rev-vdW-DF2 run on Co2Al2SiGe (Imma) finished: volume per atom = 13.8 Å³/atom
SevenNet-0 (machine-learned potential) run on Ca3Sn2PbS6 (C2/m) finished: ΔHf = -1.27 eV per atom
HSE06 run on NbNiGa (F-43m) finished: volume per atom = 15.4 Å³/atom
r2SCAN run on Pb4CdTe5 (I4/m) (remark: doubtful: the gap is so narrow that the bands may be inverted) finished: electron band mass = 0.17 m_e
HISS+SOC run on Rb5InC2O6F2 (Pm) finished: computed smallest valence-to-conduction band gap at the same k-point = 4.928 eV, hole effective mass mh* harmonically averaged over directions = 2.287 m_e
PBEsol run on La6ZnCd3 (Amm2) finished: longitudinal sound velocity vl (polycrystalline) = 2.953 km s⁻¹, transverse wave speed cT in a polycrystalline solid = 1.639 km s⁻¹, Debye temperature from elastic constants = 177.7 K
HISS run on GeZr3C3Sn (Amm2) finished: volume per atom = 18.7 Å³/atom
PET-MAD-S 1.6 (machine-learned potential) run on LuScZnIn (I4/mmm), -1.5% biaxial strain in the (110) plane finished: volume per atom = 21.3 Å³/atom